DFT results

Formula; System; Method; Remark; Result
bare (100) face of TiN; "reaction Mo(PhEt)2 → C16H19Mo* + H* (by C-H scission, on the surface's metal atoms; Mo(PhEt)2 = bis(ethylbenzene)molybdenum) at a full inhibitor layer of pyridine (bound by pyridine → C5H4N* + ½ H2; 4.5 per nm²), less one molecule per cell,, 1.78 nm² surface unit cell, gas-phase pressure of 10 Pa"; transition-state theory on rev-vdW-DF2//r2SCAN+rVV10; "not checked against measurements; a structure isn't fully relaxed; an unconfirmed saddle; with estimated vibrations"; log10 of the reactive sticking probability at 250 °C -20.1
gas-phase abstraction Rh(acac)3 + OH → Rh(CH3C(O)CHC(CH2)O)(acac)2 + H2O; acac: acetylacetonate; transition-state theory with Eckart tunneling on ωB97M-V//ωB97X-D3(BJ); "not checked against measurements; overstated, as the saddle lies below the reactants"; "log10 of the per-collision reaction probability at 100 °C in the high-pressure limit -3.2; log10 of the per-collision reaction probability at 200 °C in the high-pressure limit -3.4; log10 of the per-collision reaction probability at 300 °C in the high-pressure limit -3.4; log10 of the per-collision reaction probability at 400 °C in the high-pressure limit -3.4"
the gas-phase reaction Hf(N(CH3)2)4 + cyclo[NHSiH2NHSiH2] → Hf(NHSiH2NHSiH2N(CH3)2)(N(CH3)2)3; "second reactant: a molecular model of a silazane ring of two Si; surface modeled: silicon nitride"; transition-state theory with Eckart tunneling on ωB97M-V//ωB97X-D3(BJ); "not checked against measurements; a structure keeps a stray imaginary mode; overstated, as the saddle lies below the reactants"; "log10 of the per-collision reaction probability at 100 °C in the high-pressure limit 0.0; log10 of the per-collision reaction probability at 200 °C in the high-pressure limit -0.2; log10 of the per-collision reaction probability at 300 °C in the high-pressure limit -1.0; log10 of the per-collision reaction probability at 400 °C in the high-pressure limit -1.9"
SiH₂Cl₂ + SiCl₂ → SiHCl₂SiHCl₂ (insertion, gas phase); -; transition-state theory with Eckart tunneling on ωB97M-V//ωB97X-D3(BJ); "this method missed its lab check on rates; may be far slower at low pressure"; "log10 of the per-collision reaction probability at 100 °C in the high-pressure limit -16.3; log10 of the per-collision reaction probability at 200 °C in the high-pressure limit -13.9; log10 of the per-collision reaction probability at 300 °C in the high-pressure limit -12.4; log10 of the per-collision reaction probability at 400 °C in the high-pressure limit -11.3"
methylated amorphous SiO₂ with 2.8 Si-CH₃/nm² and 1.4 OH/nm² (model of SiOCH); "reaction O-H* + Ru(EtCp)(NC4H4) → O-Ru(EtCp)* + pyrrole (Ru(EtCp)(NC4H4) = (ethylcyclopentadienyl)(pyrrolyl)ruthenium) at a full inhibitor layer of acetic acid (bound by AcOH + OH* → C2H3O2* + H2O; 0.7 per nm²), 1.45 nm² surface unit cell, gas-phase pressure of 10 Pa"; transition-state theory on r2SCAN+rVV10; "not checked against measurements; no saddle was found; one patch of a glass that a learned potential made; the products lie above the transition state; the slab may have a lower form; with estimated vibrations"; log10 of the reactive sticking probability at 250 °C -14.9
gas-phase reaction Si(CH3)3(N(CH3)2) + Si(OH)3(Si(OH)3) → Si(CH3)3(Si(OH)3) + Si(OH)3(N(CH3)2); "second reactant: a molecular model of an oxygen vacancy, which is an Si-Si bond; surface modeled: silica"; transition-state theory with Eckart tunneling on ωB97M-V//ωB97X-D3(BJ); "not checked against measurements; part of the path wasn't followed, so the barrier may be higher"; "log10 of the per-collision reaction probability at 100 °C in the high-pressure limit -22.9; log10 of the per-collision reaction probability at 200 °C in the high-pressure limit -20.0; log10 of the per-collision reaction probability at 300 °C in the high-pressure limit -18.1; log10 of the per-collision reaction probability at 400 °C in the high-pressure limit -16.7"
amorphous Si₃N₄ film surface with NH₂ and NH site densities of 4.3 and 4.3 nm⁻², respectively; reaction N-H* + TiBr4 → N-TiBr3* + HBr, 1.16 nm² surface unit cell, gas-phase pressure of 10 Pa; transition-state theory on optB88-vdW//r2SCAN+rVV10; "r2SCAN+rVV10 missed its lab check on sticking probabilities; its edge-sharing tetrahedra may be unusually reactive; one patch of a glass that a learned potential made; the saddle may be that of another motion; the slab has a lower form"; log10 of the reactive sticking probability at 250 °C 0.0
bare Ru(0001); "reaction Mo(PhEt)2 → C16H19Mo* + H* (by C-H scission; Mo(PhEt)2 = bis(ethylbenzene)molybdenum), 1.01 nm² cell, gas at 10 Pa"; transition-state theory on rev-vdW-DF2//r2SCAN+rVV10; "this method missed its lab check on sticking probabilities; a structure isn't fully relaxed; crowded by its periodic images"; log10 of the reactive sticking probability at 250 °C 0.0
amorphous TiO₂ surface bearing 4.1 OH groups per nm²; "reaction [C6H6N]* + MoCl5 → Cl* + [C6H6N]MoCl4 at a full inhibitor layer of aniline (bound by aniline + OH* → C6H6N* + H2O; 2.7 per nm²), 1.46 nm² surface unit cell, gas-phase pressure of 10 Pa"; transition-state theory on HSE06-D3(BJ)//r2SCAN+rVV10; "not checked against measurements; from a constrained structure, not a true saddle; one patch of a glass that a learned potential made; the products lie above the transition state; with estimated vibrations"; log10 of the reactive sticking probability at 400 °C 0.0
the gas-phase reaction Si(CH3)3(OCH3) + SiH(OSiH3)3 → SiH(CH3)3 + Si(OCH3)(OSiH3)3; "second reactant: a molecular model of a hydride; surface modeled: silica"; transition-state theory with Eckart tunneling on ωB97M-V//ωB97X-D3(BJ); not checked against measurements; "log10 of the per-collision reaction probability at 100 °C in the high-pressure limit -22.4; log10 of the per-collision reaction probability at 200 °C in the high-pressure limit -19.2; log10 of the per-collision reaction probability at 300 °C in the high-pressure limit -17.1; log10 of the per-collision reaction probability at 400 °C in the high-pressure limit -15.6"
the gas-phase oxidative addition Ir(Me-amd)(CO)2 + SiH4 → IrH(Me-amd)(SiH3)(CO)2; Me-amd: N,N'-dimethylacetamidinate; transition-state theory with Eckart tunneling on ωB97M-V//ωB97X-D3(BJ); "this method missed its lab check on rates; may be far slower at low pressure"; "log10 of the per-collision reaction probability at 100 °C in the high-pressure limit -11.1; log10 of the per-collision reaction probability at 200 °C in the high-pressure limit -9.7; log10 of the per-collision reaction probability at 300 °C in the high-pressure limit -8.8; log10 of the per-collision reaction probability at 400 °C in the high-pressure limit -8.2"
amorphous HfO₂ surface with 6.7 F atoms per nm²; reaction F* + BuSH → SBu* + HF (BuSH = butanethiol), 1.19 nm² surface unit cell, gas-phase pressure of 10 Pa; transition-state theory on HSE06-D3(BJ)//r2SCAN+rVV10; "r2SCAN+rVV10 missed its lab check on sticking probabilities; one patch of a glass that a learned potential made; the slab has a lower form"; log10 of the reactive sticking probability at 250 °C -6.2
bare Mo(110); "reaction Mo(PhEt)2 → C16H19Mo* + H* (by C-H scission; Mo(PhEt)2 = bis(ethylbenzene)molybdenum) at a full inhibitor layer of bis(dimethylamino)dimethylsilane (bound by SiMe2(NMe2)2 → SiC6H17N2* + ½ H2; 2.0 per nm²), 1.54 nm² cell, gas at 10 Pa"; transition-state theory on optB88-vdW//r2SCAN+rVV10; "not checked against measurements; a structure isn't fully relaxed; the inhibitors move aside, over an unknown barrier; with estimated vibrations"; log10 of the reactive sticking probability at 250 °C -8.6
gas-phase reaction Hf(CH3O)(MeCp)2(CH3) + Si(NH2)4 → Hf(NHSi(NH2)3)(CH3O)(MeCp)(CH3) + MeCpH; "second reactant: a molecular model of an amino group; surface modeled: silicon nitride; MeCpH: 1-methylcyclopentadiene"; transition-state theory with Eckart tunneling on ωB97M-V//ωB97X-D3(BJ); "not checked against measurements; another of the model's groups binds in the highest saddle, which may lie too low"; "log10 of the per-collision reaction probability at 100 °C in the high-pressure limit -19.1; log10 of the per-collision reaction probability at 200 °C in the high-pressure limit -16.7; log10 of the per-collision reaction probability at 300 °C in the high-pressure limit -15.1; log10 of the per-collision reaction probability at 400 °C in the high-pressure limit -13.9"
hydroxylated monoclinic ZrO2(-111), with 4.5 bridging OH per nm²; "reaction [C2H5O]* + MoO2Cl2 → Cl* + [C2H5O]MoO2Cl at a full inhibitor layer of ethanol (bound by EtOH + OH* → C2H5O* + H2O; 4.5 per nm²), 1.33 nm² cell, gas at 10 Pa"; transition-state theory on rev-vdW-DF2//r2SCAN+rVV10; "not checked against measurements; no saddle was found; the products lie above the transition state; with estimated vibrations"; log10 of the reactive sticking probability at 400 °C -0.1
gas-phase reaction MoH2Cp2 + cyclo[OSiH2OSiH2OSiH2] → MoH(OSiH2OSiH2OSiH3)Cp2; "second reactant: a molecular model of a siloxane ring of three Si; surface modeled: silica"; transition-state theory with Eckart tunneling on ωB97M-V//ωB97X-D3(BJ); "not checked against measurements; part of the path wasn't followed, so the barrier may be higher"; "log10 of the per-collision reaction probability at 100 °C in the high-pressure limit -33.7; log10 of the per-collision reaction probability at 200 °C in the high-pressure limit -27.7; log10 of the per-collision reaction probability at 300 °C in the high-pressure limit -23.8; log10 of the per-collision reaction probability at 400 °C in the high-pressure limit -21.1"
clean W(110) surface; "reaction Hf(NO3)4 → HfN4O12* (with its ring open) at a full inhibitor layer of (dimethylamino)trimethylsilane (bound by SiMe3(NMe2) → SiC5H14N* + ½ H2; 2.0 per nm²), less one molecule per cell,, 1.48 nm² surface unit cell, gas-phase pressure of 10 Pa"; transition-state theory on optB88-vdW//r2SCAN+rVV10; "not checked against measurements; an upper limit; with estimated vibrations"; log10 of the reactive sticking probability at 250 °C 0.0
gas-phase reaction Hf(CH3O)3Cp + cyclo[CH2SiH2CH2SiH2] → Hf(CH2SiH2CH2SiH2(cyclo[CHCHCHCHCH]))(CH3O)3; "second reactant: a molecular model of a carbosilane ring of two Si; surface modeled: a low-k organosilicate"; transition-state theory with Eckart tunneling on ωB97M-V//ωB97X-D3(BJ); "not checked against measurements; another of the model's groups binds in the highest saddle, which may lie too low"; "log10 of the per-collision reaction probability at 100 °C in the high-pressure limit -32.2; log10 of the per-collision reaction probability at 200 °C in the high-pressure limit -26.8; log10 of the per-collision reaction probability at 300 °C in the high-pressure limit -23.3; log10 of the per-collision reaction probability at 400 °C in the high-pressure limit -20.8"
amorphous Al₂O₃ surface bearing 7.2 OH groups per nm²; reaction Mo(C6H6)2 → Mo(C6H6)* + C6H6, 1.11 nm² surface unit cell, gas-phase pressure of 10 Pa; transition-state theory on r2SCAN+rVV10; "this method missed its lab check on sticking probabilities; a higher saddle may lie on the way; a lower path may exist; a structure isn't fully relaxed; an upper limit; one patch of a glass that a learned potential made; the slab has a lower form"; log10 of the reactive sticking probability at 250 °C -12.3
hydroxylated hexagonal La2O3(0001), with 10.0 OH per nm²; reaction OH* + BuSH → SBu* + H2O (BuSH = butanethiol), 1.20 nm² cell, gas at 10 Pa; transition-state theory on ωB97M-V//r2SCAN+rVV10; "r2SCAN+rVV10 missed its lab check on sticking probabilities; an upper limit; no saddle was found; the slab has a lower form; the surface has many forms, and lower ones may exist"; log10 of the reactive sticking probability at 250 °C -0.1
native oxide of molybdenum, modeled as amorphous MoO₃ with 4.1 OH per nm²; reaction OH* + BuPO3H2 → O2P(OH)Bu* + H2O (BuPO3H2 = butylphosphonic acid), 1.46 nm² surface unit cell, gas-phase pressure of 10 Pa; transition-state theory on r2SCAN+rVV10; "this method missed its lab check on sticking probabilities; a higher saddle may lie on the way; no saddle was found; one patch of a glass that a learned potential made; the path is probably at a poor site"; log10 of the reactive sticking probability at 250 °C -1.8
clean Ir(111) surface; reaction H2 → H* + H*, 1.02 nm² surface unit cell, gas-phase pressure of 10 Pa; transition-state theory on r2SCAN+rVV10; "this method missed its lab check on barriers; no saddle was found"; log10 of the reactive sticking probability at 250 °C 0.0
Ta(CH₃)₃Cl₂ + SiH₂Cl₂ → Ta(CH₃)₂Cl₃ + SiH₂ClCH₃ (gas-phase ligand exchange); -; transition-state theory with Eckart tunneling on ωB97M-V//ωB97X-D3(BJ); not checked against measurements; "log10 of the per-collision reaction probability at 100 °C in the high-pressure limit -25.5; log10 of the per-collision reaction probability at 200 °C in the high-pressure limit -21.4; log10 of the per-collision reaction probability at 300 °C in the high-pressure limit -18.7; log10 of the per-collision reaction probability at 400 °C in the high-pressure limit -16.7"
gas-phase silylation Ir(EtCp)(chd) + SiH4 → Ir(SiH3)(chd) + EtCpH; EtCpH: 1-ethylcyclopentadiene, chd: 1,3-cyclohexadiene; transition-state theory with Eckart tunneling on ωB97M-V//ωB97X-D3(BJ); "not checked against measurements; in ωB97M-V at 300 °C it's limited by the products' separation, so only an upper bound; part of the path wasn't followed, so the barrier may be higher"; "log10 of the per-collision reaction probability at 100 °C in the high-pressure limit -27.2; log10 of the per-collision reaction probability at 200 °C in the high-pressure limit -20.8; log10 of the per-collision reaction probability at 300 °C in the high-pressure limit -16.7; log10 of the per-collision reaction probability at 400 °C in the high-pressure limit -13.8"